AlHf4Ge (I422) / TPSS (remark: doubtful: it includes the strain energy of another functional's geometry) / energy of mixing from Hf2Ge and Hf2Al in the I4/mcm structure -19.63 meV/atom
Pb4Se3S (Pm-3m) / DFT-r2SCAN / shear modulus (Hill average) 29.42 GPa / Young's modulus (Hill average) 74.40 GPa / energy of mixing from PbSe and PbS in the Fm-3m structure 9.269 meV/atom / Poisson's ratio (Hill average) 0.264 / longitudinal speed of sound in a polycrystal 3.409 km/s / transverse speed of sound in a polycrystal 1.930 km/s
AlScLa2O6 (R-3) / optB88-vdW (remark: doubtful: the cell and its end members may not have kept one structure) / energy of mixing from LaAlO3 and LaScO3 in the R-3c structure 7.266 meV/atom
nitratine (nitrate of soda), Hg atom occupying a Na lattice site, 1 in every 8 substituted / HSE06@PBE (remark: doubtful) / theoretical widest gap near the Fermi level 2.312 eV
Al2NiTa (I-4m2), (100) surface plane, 5.7 Å slab / vdW-DF2 / theoretical band gap 0.00 eV
SnGe4Te5 (Cm), neutral antisite Ge on the Te sublattice (site 4 of 5), pure-element reservoirs, 30-atom supercell / DFT-PBEsol (remark: doubtful) / defect formation energy 1.33 eV
AlGa2As3 (P3m1), neutral Al vacancy, 54-atom simulation cell / DFT-HSE06 / theoretical widest gap near the Fermi level 0.629 eV / largest spin moment on one atom 0.268 μB
MnNbGe4 (C2/m) / DFT-PBE / shortest distance between two atoms 2.635 Å
chalcopyrite zinc silicon diarsenide (I-42d) / HSE06@PBE / theoretical band gap 1.76 eV; vs observed: band gap 1.7 eV (chalcopyrite, 300 K, direct)
TaSi3C4 (P3m1), neutral Si vacancy (site 2 of 3), 32-atom cell / DFT-PBE / mean outward shift of the defect site's first shell of neighbours 0.198 Å / largest shift of a host atom 0.219 Å
HfVO4 (Cmmm) / DFT-PBEsol / density of states within about 0.2 eV of the Fermi level 0.582 states/eV per atom / spin polarisation near the Fermi level 99.99 % / largest spin moment on one atom 1.017 μB
Zr2TiHfO8 (I-42m), neutral antisite Ti on the Zr sublattice, 48-atom simulation cell / DFT-r2SCAN / mean outward shift of the defect site's first shell of neighbours -0.169 Å / largest shift of a host atom 0.173 Å